CdZnTeSe [Pmm2] by PBE+D3 (remark: doubtful: it includes the strain energy of another functional's geometry) → ΔH_mix relative to CdZnTe₂ (P-4m2) and CdZnSe₂ (P-4m2) 18.07 meV per atom
NaLiTaNbO₆ [R3], zinc-for-sodium substitution, 1 in 4 by PBE → computed largest energy gap near the Fermi level 2.930 eV, computed highest occupied to lowest unoccupied eigenvalue gap 0.000 eV
Mn₂PtNi₉ [Cmmm] by SevenNet-0 (machine-learned potential) → B0 192 GPa
LaYTa₂O₈ [P2] by SevenNet-l3i5 (machine-learned potential) → GH 57.84 GPa, aggregate Young's modulus Y (VRH) 150.0 GPa, Voigt-Reuss-Hill Poisson ratio ν_VRH 0.296, polycrystalline P-wave velocity 5.194 km/s, transverse sound velocity vt of the polycrystalline aggregate 2.793 km/s, Debye temperature from elastic constants 390.9 K
CrBr₂Cl, ultrathin sheet by r²SCAN (remark: doubtful: it includes the strain energy of another functional's geometry) → mixing enthalpy ΔH_mix with respect to CrCl₃ and CrBr₃ in the same 2D structure 2.826 meV per atom
SrAgSeF [P4/nmm], (100) surface, 8.4 Å film by HSE06@PBE → electron affinity (EA) 2.73 eV
InTe [R3m], ultrathin sheet, 1 layer by PBE+D3 (remark: doubtful) → ionization energy 5.43 eV
PtF4 [Fdd2], (110) surface, 6.8 Å film by AM05 → electron affinity (EA) 8.05 eV
Sc₂O₃(0001) surface [P-3m1], 5.5 Å film by PBEsol → electron affinity (EA) 3.15 eV
GeSiO4 [Pc] by MACE-MPA-0+D3(BJ) (machine-learned potential) → formation energy per atom -2.40 eV atom⁻¹
WC-type NbN [P-6m2], (11-20) surface, 10.4 Å film by PBEsol (remark: doubtful: it includes the strain energy of another functional's geometry) → surface energy per unit area 3.19 J m-2
Li₂RuSb₂ [Cmcm], tin-for-antimony substitution, 25% Sn by PBEsol (remark: doubtful) → a 6.118 Å, cell parameter along the b axis 13.45 Å, unit cell dimension c 5.075 Å, mean dopant-site bond length (CN = 10) 3.042 Å, relative change in mean atomic volume -0.121 %
W₂MoSi₆ [Immm], germanium-for-silicon substitution (next to 2 Mo, 5 Si and 3 W), 16.7% Ge by PBE → a 3.246 Å, cell parameter along the b axis 7.936 Å, unit cell dimension c 9.741 Å, mean dopant-site bond length (CN = 10) 2.676 Å, relative change in mean atomic volume 2.130 %
SiO₂ [P1], aluminum-for-silicon substitution (site 2 of 4), 1 in 8 by PBEsol → a 4.964 Å, cell parameter along the b axis 7.122 Å, unit cell dimension c 7.259 Å, mean dopant-site bond length (CN = 4) 1.737 Å, relative change in mean atomic volume 2.431 %
Li2SiO3 [Cmc21], (110) surface, 13.7 Å film by r²SCAN+D4 (remark: doubtful: it includes the strain energy of another functional's geometry) → surface energy per unit area 1.82 J m-2
In₃GaAs₄ [R3m], mercury-for-gallium substitution, 1 in 4 by PBE → computed highest occupied to lowest unoccupied eigenvalue gap 0.000 eV